a Si vacancy with added H near the interface of nitrided SiO2 on 4H-SiC(11-20), 2.2 Å into the 4H-SiC from interface 1 by HISS (remark: one site in one model; a metastable level in HSE06; the passivant doesn't stay bonded at the defect; the defect moves or rebonds away from this site; includes a wider rearrangement of the stack; its depth differs with its charge; a broken-symmetry spin state; the same calculation in HSE06 missed its lab check) → (+1/0) charge transition level above the VBM of 4H-SiC 0.57 eV